With ωB97X-D3(BJ), we obtain for gaseous GeH3(vinyl)⁺ (doublet, cation of: vinylgermane) a largest ∠H–Ge–H of 116 °. With ωB97X-D3(BJ), we obtain for gaseous Ge2H6⁻ (doublet, anion of: digermane) (remark: the ion is at best metastable) a largest H-Ge-H angle (at the central atom) of 101 degrees.